[HSE] monoclinic hafnia, H_i-C_O, 3-fold Hf-coordinated O site, mean distance 2.08 Å, total magnetic moment 1 μB for q = +2 and 0 μB for q = +1 (remark: it has rearranged away from the named sites; one charge is never the lowest (negative U); the host also self-traps holes; such energies were too low in their lab check): E_em^vert (h⁺ capture, initial q = +1) = 1.29 eV, E_opt (vertical), hole photoionization to the valence band from charge +2 = 3.57 eV